Calculated properties

| formula | symmetry | method | calculated Eg^dir [eV] | calculated band gap including spin-orbit coupling [eV] |
|---|---|---|---|---|
| SrSe2S | No. 113 | DFT-HSE06 | 2.10 | 1.96 |